Calculated properties

At the DFT-PBEsol level, EuFCl (100) (space group P4/nmm) (8.0 Å thick film) shows a valence band maximum below the vacuum level of 2.14 eV.